Simulation summary

the aqueous cleavage of the Ta-O bond of TaO(OH)2-OTaO(OH)2 (a cluster model of Ta2O5) by F⁻, no further explicit waters, etchant at 1 mol/L, a path on which the metal first binds the new group
functional: ωB97M-V/C-PCM//B3LYP-D4
remark: this method missed its lab check; the metal has fewer neighbors than in many solids, so may react far more easily than its film; the metal may hold too few waters; with so few waters the barrier may be far off; ωB97M-V's barriers on metals are below measured ones; forms with a further bridge, which can be much lower, were left out
Gibbs energy of activation at 25 °C taken as the largest increase from the reactants or any preceding minimum: 104.1 kJ mol⁻¹
log10 of the per-bond transition state theory rate in s⁻¹ at 25 °C in 1 M etchant: -5.4

Si–O bond cleavage in SiF₃-OSiH₃ (a cluster model of SiO₂) by F⁻ in aqueous solution, explicit solvation by 3 further H2O, 1 mol dm⁻³ etchant, associative mechanism as an alternative to the lowest route found
functional: PBE0-D3(BJ)/SMD//B3LYP-D4
remark: this method missed its lab check; rough, as a constrained structure stands in for a saddle
Gibbs energy of activation at 25 °C taken as the largest increase from the reactants or any preceding minimum: 41.0 kJ mol⁻¹

the aqueous oxidation of the Ge-Ge bond of Ge(GeH3)(OH)F-GeH3 (a cluster model of germanium) by peracetic acid, 3 further explicit waters, etchant at 1 mol/L, multistep oxidation
functional: ωB97M-V/C-PCM//B3LYP-D4
remark: this method missed its lab check; B3LYP-D4 and ωB97M-V disagree, so the saddle may be misplaced; probably too high, as this functional overestimates saddles with a long O-O bond; ωB97M-V's barriers for Ge and SiGe are far above those from measured etch rates
Gibbs energy of activation at 25 °C taken as the largest increase from the reactants or any preceding minimum: 107.9 kJ mol⁻¹
log10 of the per-bond transition state theory rate in s⁻¹ at 25 °C in 1 M etchant: -6.1

Si-O bond breaking by HF(aq) in SiO₂ modeled as a SiF₃-OSi(OH)₃ cluster, associative pathway, 2 additional explicit waters, etchant concentration 1 mol/L
functional: ωB97M-V/C-PCM//B3LYP-D4
remark: this method missed its lab check
Gibbs energy of activation at 25 °C taken as the largest increase from the reactants or any preceding minimum: 55.9 kJ mol⁻¹
log10 of the per-bond transition state theory rate in s⁻¹ at 25 °C in 1 M etchant: 3.0

Si–N bond cleavage by H2O, aided by H₂PO₄⁻(aq), in the Si(NH₂)₃-N(SiH₃)₂ cluster model of silicon nitride, associative pathway, 3 additional explicit waters, etchant concentration 1 mol/L
functional: ωB97M-V/C-PCM//B3LYP-D4
remark: this method missed its lab check; another of the molecules may react from a side branch more easily; a lower path may exist; ωB97M-V's Si-N barriers are far below those from measured etch rates
Gibbs energy of activation at 25 °C taken as the largest increase from the reactants or any preceding minimum: 76.6 kJ mol⁻¹
log10 of the per-bond transition state theory rate in s⁻¹ at 25 °C in 1 M etchant: -0.6

H₃PO₄-assisted SiF₃-NHSiF₃ + H2O reaction (aqueous Si–N cleavage, silicon nitride cluster model), associative pathway, 3 additional explicit waters, etchant concentration 1 mol/L
functional: ωB97M-V/SMD//B3LYP-D4
remark: this method missed its lab check; ωB97M-V's Si-N barriers are far below those from measured etch rates
Gibbs energy of activation at 25 °C taken as the largest increase from the reactants or any preceding minimum: 44.9 kJ mol⁻¹
log10 of the per-bond transition state theory rate in s⁻¹ at 25 °C in 1 M etchant: 4.9

H₃PO₄-mediated splitting of the Sn–O bond in the SnF₃-OSi(OH)₃ cluster model of tin silicate in aqueous media, 3 extra explicit H2O, [etchant] = 1 M, incoming ligand coordinates to the metal first
functional: r2SCAN-D4/SMD//B3LYP-D4
remark: this method missed its lab check; the metal has fewer neighbors than in many solids, so may react far more easily than its film; the metal may hold too few waters; ωB97M-V's barriers on metals are below measured ones; forms with a further bridge, which can be much lower, were left out
Gibbs energy of activation at 25 °C taken as the largest increase from the reactants or any preceding minimum: 58.4 kJ mol⁻¹
log10 of the per-bond transition state theory rate in s⁻¹ at 25 °C in 1 M etchant: 2.6

the aqueous cleavage of the Si-O bond of Si(OH)2-O in the ring Si(OH)2O(SiH2O)3 (a cluster model of SiO2) by H3PO4, 3 further explicit waters, etchant at 1 mol/L, an alternative to the lowest path found, associative path
functional: PBE0-D3(BJ)/SMD//B3LYP-D4
remark: this method missed its lab check
Gibbs energy of activation at 25 °C taken as the largest increase from the reactants or any preceding minimum: 74.2 kJ mol⁻¹